Calculated properties

PBEsol+SOC gives a neutral Os vacancy in Li4OsH6 (R-3c) (44-atom cell) (remark: doubtful: the moment doesn't fit the electron count, so bands are partly filled on this k-mesh) a net spin magnetisation per cell of 1.422 μ_B, a largest on-site spin moment of 0.442 μ_B and a largest single-atom μ_orb (magnitude) of 0.496 μ_B.

TASK gives Si_As in rhombohedral ordered Cs1.5Na1.5As (R-3m, rhombohedral) (1 out of 8) a net spin magnetisation per cell of 1 μ_B and a largest on-site spin moment of 0.245 μ_B.

DFT-r2SCAN gives Fe_Rh in rhombohedral Ca4RhAg3 (R-3m, rhombohedral) (1 out of 4) (remark: doubtful) a net spin magnetisation per cell of 2.732 μ_B.

BLYP gives Vac_Ge^{0} (site 2 of 3) in rhombohedral Sn3Si4Ge7 (R3, rhombohedral) (supercell size: 28 atoms) (remark: doubtful: a label or description may not fit the structure that was computed) a net spin magnetisation per cell of 0.475 μ_B and a largest on-site spin moment of 0.093 μ_B.

r2SCAN+SOC predicts that Ir substituting for Si in Si2CN4 (Aea2) (12.5% Ir) has a net spin magnetisation per cell of 0.948 μ_B, a largest on-site spin moment of 0.479 μ_B and a largest single-atom μ_orb (magnitude) of 0.094 μ_B.

r2SCAN+D3(BJ) predicts that Sn-site Re in Cd2SnO4 (Pbam) (substitution level 1/4) has a net spin magnetisation per cell of 2.938 μ_B.

DFT-HSE06 gives O_i^{0} in orthorhombic Mn5PtNi6 (Pmmm, orthorhombic) (supercell size: 24 atoms) a net spin magnetisation per cell of 48.13 μ_B.

DFT (LDA) gives In substituting for Zn in CdZnTe2 (R3m) (1 in 7) (remark: doubtful) a net spin magnetisation per cell of 0.000 μ_B and a largest on-site spin moment of 0.000 μ_B.